Computed values

[PET-MAD-S 1.6 (machine-learned potential)] TiSnSe₃S, ultrathin sheet: energy of mixing from TiSnS4 and TiSnSe4 as such sheets = -2.123 meV/atom